Computed values

crystal & case & theory & remark & result \\
\hline
otherwise H-covered Si(001)-2×1 & band of the Ge-H stretch of GeH bonded to Cl and two Si (one mode per cell) at the reacting site before the step Cl* + H* → HCl(g) (with one atom from each of two neighbouring top atoms that aren't dimerised (GeH-Cl and GeH-H); each site atom also has an outer H), 2.4 nm² cell & r2SCAN+rVV10 & not checked against measurements; this method's intensities are noisy on Si and Ge, and weak ones by twofold or more & infrared intensity (per cell, field normal to the surface) 0.1 km/mol \\
(101) surface of α-cristobalite SiO$_2$ with 4.9 Q³ silanols/nm² & band of the bend of OH bonded to Hf and Si (one mode per cell) at the reacting site after the step Hf-O-H* + ZrCl4 → Hf-O-ZrCl3* + HCl (earlier: HfCl4 binds at O-H and loses Cl as HCl, then H2O replaces the grafted group's Cl with OH, releasing HCl (three times)), 1.6 nm² per periodic cell & DFT-PBEsol & not checked against measurements; the product may have lower forms & infrared intensity (per cell, field normal to the surface) 210 km/mol \\
a-Al$_2$O$_3$ (7.2 OH/nm²) & band of the Si-O stretch of O bonded to Al and Si (mixed with the Al-O stretch of O bonded to Al and Si; one mode per cell) at the reacting site after the step O-H* + SiMe3(NMe2) → O-SiMe3* + HNMe2, 1.1 nm² per periodic cell & DFT-PBEsol & not checked against measurements; one small patch, and a learned potential made the glass; the product may have lower forms; rough, from few k-points & infrared intensity (per cell, summed over both in-plane directions) 330 km/mol \\
bare AlN(10-10) & band of the symmetric C-H stretch of CH3 bonded to Al and Si (one mode per cell) at the reacting site after the step SiMe3(NMe2) → SiMe3* + NMe2*, 0.9 nm² per periodic cell & rev-vdW-DF2 & not checked against measurements; the product may have lower forms & infrared intensity (per cell, field normal to the surface) 2.3 km/mol \\
otherwise H-passivated (110) surface of Ge & band of the rock of SiH3 bonded to Si (2 modes per cell) at the reacting site after the step Si2H6(g) → Si2H5* + H* (at two bonded surface atoms (bare Ge and bare Ge)), 1.4 nm² per periodic cell & r2SCAN+rVV10 & not checked against measurements; this method's intensities are noisy on Si and Ge, and weak ones by twofold or more; the product may have lower forms & infrared intensity (per cell, field normal to the surface) 9.0 km/mol \\
TiN(111), with a full layer of O in the places of the next N & band of the symmetric Ti-O stretch of O bonded to three Ti (mixed with the motion of the slab's own bonds; the 2nd highest in wavenumber of 3 such; 11 modes per cell), 0.9 nm² per periodic cell & rev-vdW-DF2 & not checked against measurements; an idealized termination & infrared intensity (per cell, field normal to the surface) 0.0 km/mol \\
β-Si$_3$N$_4$(0001) with surface densities of 6.0 nm⁻² for NH$_2$ and 6.0 nm⁻² for NH & band of the rock of NH2 bonded to Si (2 modes per cell) at the reacting site before the step N-H* + SiMe3Cl → N-SiMe3* + HCl, 1.5 nm² per periodic cell & DFT-PBEsol & not checked against measurements; rough, from few k-points & infrared intensity (per cell, summed over both in-plane directions) 190 km/mol \\
NH$_2$/H-terminated GaN(10-10) (one NH$_2$ on each surface Ga, one H on each surface N) & band of the rock of NH2 bonded to Ga (mixed with the wag of NH2 bonded to Ga; 6 modes per cell), 1.0 nm² per periodic cell & DFT-PBEsol & not checked against measurements & infrared intensity (per cell, field normal to the surface) 1.8 km/mol \\
aminated monoclinic HfO2(001), with 3.8 bridging NH2 and 3.8 bridging OH per nm² & band of the scissor of NH2 bonded to two Hf (4 modes per cell), 1.1 nm² per periodic cell & rev-vdW-DF2 & not checked against measurements & infrared intensity (per cell, field normal to the surface) 84 km/mol \\
Co(0001), with a full layer of H in fcc hollows & band of the in-plane vibration of H bonded to three Co (the 4th highest in wavenumber of 4 such; 6 modes per cell), 0.8 nm² per periodic cell & r2SCAN+rVV10 & not checked against measurements & infrared intensity (per cell, field normal to the surface) 0.0 km/mol \\
bare Cu(111) & band of the C-H stretch of CH bonded to two C and Cu (one mode per cell) at the reacting site after the step aniline → NHPh* + H* (aniline dissociates at a bond to H), 0.9 nm² cell & rev-vdW-DF2 & not checked against measurements; the product may have lower forms & infrared intensity (per cell, field normal to the surface) 0.3 km/mol \\
diamond (111) slab with every top-layer C capped by a single H & band of the C-H stretch of CH bonded to three C (4 modes per cell) at the reacting site after the step C-H* + MoO2Cl2 → C-MoO2Cl* + HCl, 0.9 nm² per periodic cell & DFT-PBEsol & not checked against measurements; the product may have lower forms & infrared intensity (per cell, field normal to the surface) 5.8 km/mol \\
hydroxylated monoclinic ZrO$_2$(-111) (bridging OH density 4.5 nm⁻²) & band of the umbrella of CH3 bonded to Si (3 modes per cell) at the reacting site after the step O-H* + SiMe3(NMe2) → O-SiMe3* + HNMe2, 1.3 nm² per periodic cell & DFT-PBEsol & not checked against measurements; the product may have lower forms & infrared intensity (per cell, field normal to the surface) 22 km/mol \\
hydroxyl-bearing (111) face of In$_2$O$_3$ (bixbyite structure) with 3.4 OH per nm² in bridging sites & band of the O-H stretch of OH bonded to three In (3 modes per cell) at the reacting site before the step O-H* + HfCl4 → O-HfCl3* + HCl, 1.8 nm² per periodic cell & r2SCAN+rVV10 & not checked against measurements & infrared intensity (per cell, field normal to the surface) 50 km/mol \\